| Formula | Symmetry | Case | Theory | Remark | Result |
|---|---|---|---|---|---|
| CsTbS2 | R-3m | - | B1WC | - | maximum local spin moment 5.876 μB |
| GdInO3 | P-3m1 | 2 + 2 superlattice | TASK | - | maximum local spin moment 6.738 μB |
| manganese cadmium selenide (MnCdSe2) | P-6m2, no. 187 | superlattice, 4/4 stacking | HSE06 hybrid DFT | not the ground state | maximum local spin moment 4.476 μB |
| AgAlCuFeS4 | P2, no. 3 | superlattice, 2/2 stacking | HSE06 hybrid DFT | not the ground state | maximum local spin moment 3.827 μB |
| wolframite-type MnMoO4 | P2/c | - | SCAN+rVV10 | not the ground state | maximum local spin moment 4.384 μB |
| CuMnNaSeTe | P3m1, no. 156 | superlattice, 2/2 stacking | vdW-DF-C09 | - | maximum local spin moment 4.390 μB |
| EuLiTeH | P4/nmm | - | PBEsol0 | - | maximum local spin moment 6.805 μB |
| Br2Cl2MnRb2 | Cmm2, no. 35 | superlattice, 2/2 stacking | DFT (PBEsol) | not the ground state | maximum local spin moment 4.416 μB; MAE per atom (> 0 for easy axis) -0.012 meV atom⁻¹; K_MCA (> 0 for an easy axis) -0.062 MJ/m³; orbital moment m_orb of the most strongly magnetic element 0.005 μB; Hill-averaged shear modulus G_H 8.49 GPa; Young's modulus (Voigt–Reuss–Hill average) 22.30 GPa |